Simulation summary

GGA-PBEsol predicts that a neutral magnesium vacancy (next to 9 Mg and 3 Ni) in Mg5 Ni1 in P$\bar{6}$2m, No. 189 (36-atom simulation cell) has a density of states within about 0.4 eV of the Fermi level of 0.478 states/eV per atom.
HISS+SOC predicts that the (010) surface of Ag2SiTe3 in Cc (19.9 Å film) has a computed smallest direct gap of 1.542 eV.